When cadmium at the aluminum position (next to 1 As and 3 P) in Al₃P₂As (C222, No. 21) (substitution level 1/12) is calculated with r²SCAN, the calculated maximum bandgap in the neighbourhood of the Fermi energy is 1.396 eV and the calculated HOMO-LUMO energy gap ΔEHL is 0.000 eV.